Simulation summary

RuCuAl₄ (100) [P4/nmm, tetragonal], 4.1 Å film by r²SCAN+SOC (remark: doubtful: it includes the strain energy of another functional's geometry) → surface formation energy 1.45 J m⁻²
MoW₂S₆, atomically thin sheet by PBE+rVV10L → E_vac − E_CBM 4.16 eV
TiF₄ [I4/mmm, tetragonal] by PBE+D3(BJ) → length of lattice vector a 3.914 Å, volumetric mass density 3.241 g/cm^3, ⟨d_NN⟩ 1.859 Å, mean separation ⟨d⟩ between titanium and its 6 closest neighbors 1.902 Å; vs observed: TiF4 (Pnma): density = 2.798 g/cm³ (293.7 K)
Hf₂N₂S (112̄0) [P6₃/mmc, hexagonal], 5.4 Å film by GGA-PBE → E_vac − E_VBM 6.28 eV
ordered PbZr₀.₅Ti₀.₅O₃ [I4/m, tetragonal] by MACE-MPA-0 (machine-learned potential) → cell volume per atom 13.6 Å³ per atom
Fe₂O₃ [R3̄c, rhombohedral] by GGA-PBE → length of lattice vector a 4.774 Å, c-axis length 13.34 Å, volumetric mass density 6.044 g/cm^3, ⟨d_NN⟩ 1.895 Å, closest atom–atom distance 1.895 Å; vs observed: a = 5.033, c = 13.749 Å (rhombohedral), density = 5.27 g/cm³ (hematite, initial density before shock)
GeC₃Si₁₂ [R3, rhombohedral] by GFN1-xTB (tight binding) → polycrystalline longitudinal sound velocity 7.500 km/s, polycrystalline shear wave velocity 3.641 km/s, θ_D from elastic constants 483.4 K
Ca₈Bi₄SO [Cmmm, orthorhombic] by MACE-MPA-0 (machine-learned potential) → G_Hill 27.37 GPa, E_VRH 66.58 GPa, frequency of the highest optical mode at Γ in the computed cell 342.4 cm-1, mixing enthalpy with respect to I4/mmm Ca₄Bi₂O and I4/mmm Ca₄Bi₂S -10.11 meV/atom, Voigt-Reuss-Hill Poisson ratio ν_VRH 0.217, polycrystalline longitudinal sound velocity 3.963 km/s